Computed values

Compound & Symmetry & Case & Functional & Remark & Transition level above valence band (-1/-2) [eV] & Transition level below conduction band (-1/-2) [eV] \\
\hline
h-BN & P6$_{3}$/mmc & B-site Mn (MnB) & DD-RSH-CAM & less sure for a partly filled d or f shell; a charge may not be stable; this method missed its lab check & 6.55 & 0.18 \\